Calculated properties

crystal  space group  functional  result
IrRhSi  F-43m, no. 216  r2SCAN  reflectance (450 nm) 53 %; reflectance (550 nm) 63 %; reflectance (633 nm) 67 %; reflectance (650 nm) 68 %
RhZnSr2O6  P2_1/c, no. 14  r2SCAN  gap slope with pressure 4.4 meV/GPa; calculated gap slope with log volume -0.63 eV; calculated least direct gap slope with log volume -0.63 eV; log moment slope with log volume 0.16; hydrostatic bulk modulus 144 GPa
Zn4Au8Ba  I4/mmm, no. 139  r2SCAN  nearest neighbours (Au–Zn) 2.71 Å; nearest neighbours (Zn–Zn) 2.71 Å; nearest neighbours (Ba–Au) 3.20 Å
La2Ag2Ga  C2/m  r2SCAN  nearest neighbours (Ag–Ga) 2.65 Å; nearest neighbours (La–Ag) 3.19 Å